* monoclinic ZrO2, substitutional Co on the Zr site, global-minimum configuration found for each charge state: DFT-r2SCAN (remark: the supercell may bias an open shell's anisotropy; not checked against measurements) slope of the formation energy with tensile biaxial strain in the (001) plane (charge -1, Fermi level at the valence band top) 63 meV/%, slope of the formation energy with tensile strain under uniaxial stress along [100] (charge -1, Fermi level at the valence band top) -14 meV/%
* beta-Ga2O3 in C2/m, monoclinic, F-vacancy pair (F_O–Va_Ga), global-minimum configuration found for each charge state: DFT-r2SCAN (remark: the supercell may bias an open shell's anisotropy; not checked against measurements) slope of the formation energy with tensile biaxial strain in the (001) plane (charge -1, Fermi level at the valence band top) 153 meV/%, slope of the formation energy with tensile strain under uniaxial stress along [100] (charge -1, Fermi level at the valence band top) -5 meV/%
* α-quartz SiO2, substitutional C on the O site, global-minimum configuration found for each charge state: DFT-HSE06 (remark: not checked against measurements) slope of the formation energy with tensile biaxial strain in the (001) plane (charge -2, Fermi level at the valence band top) -10 meV/%, slope of the formation energy with tensile strain under uniaxial stress along [100] (charge -2, Fermi level at the valence band top, minimum over orientations) -28 meV/%, slope of the formation energy with tensile strain under uniaxial stress along [100] (charge -2, Fermi level at the valence band top, maximum over orientations) 14 meV/%
* m-HfO2, substitutional N on the O site, global-minimum configuration found for each charge state: DFT-HSE06 (remark: the supercell may bias an open shell's anisotropy; not checked against measurements) slope of the formation energy with tensile biaxial strain in the (001) plane (charge +4, Fermi level at the valence band top) -9 meV/%, slope of the formation energy with tensile strain under uniaxial stress along [100] (charge +4, Fermi level at the valence band top) 14 meV/%
* bixbyite In2O3 in Ia-3, Os on In's site, in its lowest form at each charge: DD-r²SCAN (remark: the supercell may bias an open shell's anisotropy; not checked against measurements) slope of the formation energy with tensile biaxial strain in the (001) plane (charge +2, Fermi level at the valence band top) 36 meV/%, slope of the formation energy with tensile strain under uniaxial stress along [110] (charge +2, Fermi level at the valence band top, minimum over orientations) -3 meV/%, slope of the formation energy with tensile strain under uniaxial stress along [110] (charge +2, Fermi level at the valence band top, maximum over orientations) 28 meV/%
* InGaZnO4 in P2/m, monoclinic, substitutional Tc on the Ga site, cation-ordered structure, lowest-energy configuration for each charge state: DFT-HSE06 (remark: the supercell may bias an open shell's anisotropy; not checked against measurements) slope of the formation energy with tensile biaxial strain in the (001) plane (charge +1, Fermi level at the valence band top) 15 meV/%, slope of the formation energy with tensile strain under uniaxial stress along [100] (charge +1, Fermi level at the valence band top) 39 meV/%
* alpha-Al2O3, substitutional Mn on the Al site, global-minimum configuration found for each charge state: DD-r²SCAN (remark: the supercell may bias an open shell's anisotropy; not checked against measurements) slope of the formation energy with tensile biaxial strain in the (001) plane (charge -1, Fermi level at the valence band top) -339 meV/%, slope of the formation energy with tensile strain under uniaxial stress along [100] (charge -1, Fermi level at the valence band top) -119 meV/%
* sinoite (Si2N2O), vacancy-H pair (Va_O–H_i), global-minimum configuration found for each charge state: DD-r²SCAN (remark: the supercell may bias an open shell's anisotropy; not checked against measurements) slope of the formation energy with tensile biaxial strain in the (001) plane (charge -2, Fermi level at the valence band top) 35 meV/%, slope of the formation energy with tensile strain under uniaxial stress along [100] (charge -2, Fermi level at the valence band top) 22 meV/%